First-principles data

According to DFT-PBE, Cs$_2$ClBr in P4mm (-1.5% biaxial strain in the (001) plane, other dimensions held) (remark: doubtful) has a harmonic mean of the directional hole effective masses of 1.809 m_e.
At the DFT-PBEsol level, Cu2ZnSnO4 in P-3m1 shows a unit-cell edge length a of 3.233 Å, a c-axis length of 11.48 Å, a D$_{calc}$ of 5.995 g/cm3 and a ⟨d$_{NN}$⟩ of 1.894 Å.
According to GFN1-xTB (tight binding), a freestanding sheet of WMoS$_4$ (+2% biaxial strain in its plane) has an E$_{strained}$ − E$_{unstrained}$ of 8.961 meV per atom and an average in-plane stress (tensile positive) of 2.277 N/m.
At the LAK level, HfZrSnTe6 in P3m1 (remark: doubtful: it includes the strain energy of another functional's geometry) shows a heat of formation of -0.59 eV atom⁻¹.